BEEF-vdW run on TaMoN(112̄0) (R3m, no. 160), 7.4 Å film (remark: doubtful: it includes the strain energy of another functional's geometry) finished: surface energy per unit area = 2.7 J m⁻²
HSE06 run on ScAu5 (C2/m), (010) surface, 6.1 Å film finished: work function φ = 4.5 eV
MS0 run on V3Al (Pm-3n), Bi substituting for Al, 1 in 8 finished: N(E) within ~0.4 eV of EF = 1.178 states/eV per atom, spin polarization near the Fermi level = -13.08 %, largest on-site spin moment = 0.460 μ_B
r2SCAN run on Sc₄Pt₂AgCu (R3̄m, no. 166), neutral scandium on the platinum site (ScPt), 32-atom cell finished: average outward displacement of the defect's nearest neighbors = -0.006 Å, displacement d_max of the most displaced host atom = 0.241 Å